Computed values

Crystal & System & Theory & Remark & Result \\
\hline
α-PbO2-type TiO2 with 2 Zr for Ti in 8 formula units & one quasi-random cell, stress-free, space group Pc & r²SCAN+rVV10 & not checked against measurements; the α-PbO2-type cell's phonons weren't tested & average Ti–ligand bond length 1.939 angstrom; ECoN(Ti) 5.4; average Zr–ligand bond length 2.079 angstrom; ECoN(Zr) 5.7 \\
anatase TiO2 with 1 Mg for Ti and 1 O vacancy in 12 formula units & lowest arrangement found, stress-free, space group P1 & r²SCAN+rVV10 & not checked against measurements & average Ti–ligand bond length 1.926 angstrom; min. Ti bond length 1.783 angstrom; ECoN(Ti) 5.6; maximum Ti displacement from the ideal position 0.34 angstrom; average Mg–ligand bond length 1.987 angstrom; min. Mg bond length 1.939 angstrom \\